Calculated properties

Formula & Case & Theory & Remark & Result \\
\hline
hcp-Ru STGB (10-12)[1-210] with Sc solute & replacing ruthenium 3.4 Å from the grain-boundary plane, one solute atom for every 0.69 nm² & DFT-r2SCAN & this method missed its lab check & segregation energy from substitutional solution in bulk ruthenium (negative when the solute is bound) -0.30 eV \\
Ti at the Ru(0001)/TiN(001) coincidence interface & 1.01 nm² of interface per solute atom, surface cell ratio 16:11, relative rotation 4.3°, residual TiN strain 3.1% / -0.2% & RPBE & not checked against measurements; an idealized interface, with no sites tried inside the TiN & E_seg at the most favorable segregation site, relative to a substitutional site in bulk Ru (negative if bound) -0.72 eV \\
Zr at the coincidence interface of Ru(0001) with β-Si3N4(0001) & one solute atom per 1.58 nm², matched at 25:3 surface cells, rotated by 30°, Si3N4 strained by 2.6% and 2.6% & DFT-PBEsol & not checked against measurements; an idealized interface, with no sites tried inside the Si3N4 & E_seg at the most favorable segregation site, relative to a substitutional site in bulk Ru (negative if bound) -2.40 eV \\
Ti at the coincidence interface of Ru(0001) with O-terminated α-quartz SiO2(0001) & one solute atom per 0.82 nm², matched at 13:4 surface cells, rotated by 13.9°, SiO2 strained by -0.9% and -0.9% & DFT-PBEsol & not checked against measurements; an idealized interface, with no sites tried inside the SiO2; a lower, rearranged form isn't counted & E_seg at the most favorable segregation site, relative to a substitutional site in bulk Ru (negative if bound) -2.35 eV \\
Ta-doped coincidence interface between Ru(0001) and Ti(0001) & 1.01 nm² of interface per solute atom, supercell with 16:13 surface cells, rotation angle 13.9°, in-plane strains in Ti of 2.2% and 2.2% & DFT-PBEsol & not checked against measurements; an idealized interface, with no sites tried inside the Ti & E_seg at the most favorable segregation site, relative to a substitutional site in bulk Ru (negative if bound) -0.27 eV \\